monoclinic ZrO2 (space group P21/c), Mo on Zr's site, charge +1, spin 1/2, about C1 symmetry, nucleus: Zr with 7 O at 2.03 to 2.28 Å, 3.32 Å from the atom with the most spin / DD-PBE0 on HSE06 geometries (remark: hardly checked against measurements for such a metal; the isotropic part lacks core polarization) / ⁹¹Zr anisotropic hyperfine coupling constant b (A∥ = a + 2b): -0.62 MHz
HfZrO4 (space group Pc), La on Zr's site next to W on Hf's site, polar orthorhombic phase, Hf and Zr in alternate (001) planes, charge -1, spin 1, about C1 symmetry, nucleus: Zr with 7 O at 2.04 to 2.25 Å, 3.43 Å from the atom with the most spin / PBEsol on HSE06 geometries (remark: hardly checked against measurements for such a metal; the isotropic part lacks core polarization) / ⁹¹Zr anisotropic hyperfine coupling constant b (A∥ = a + 2b): -0.30 MHz